Computed values

crystal & space group & system & method & result \\
\hline
monoclinic Al1 Cs4 In3 Te8(110) slab & Cc & - & r²SCAN+rVV10 & surface energy σ 0.32 J m⁻² \\
RhTe2 & Pa-3 & (201) surface & r²SCAN+rVV10 & work function φ 4.79 eV \\
triclinic Mo1 N8 O24 Sr15 Ta8 & P1 & - & DFT (r2SCAN) & modulus of rigidity 65 GPa; elastic modulus (E) 165 GPa \\
CrB-type ThCo(010) slab & - & no spin & DFT (r2SCAN) & work function φ 2.69 eV \\
rhombohedral La1 N2 Sc1 & R-3m & - & DFT (r2SCAN) & density ρ 5.95 g/cc; E$_{coh}$ 6.04 eV per atom \\
hexagonal Ba1 O3 Sn1(10-10) slab & P6$_{3}$/mmc & - & DFT (r2SCAN) & surface energy σ 1.24 J m⁻² \\
tetragonal Al1 As16 Mg8 Si7 & P-4 & - & DFT (r2SCAN) & volume per atom 23.6 A^3/atom \\
rhombohedral Rh1 Ru1 Sc1 Te2 Zr1(11-20) slab & R3m & - & RPBE & DFT-RPBE adsorption energy E$_{ads}$ of O -0.87 eV; RPBE adsorption energy of OH -1.07 eV; ΔE_O* − ΔE_OH* from RPBE 0.20 eV \\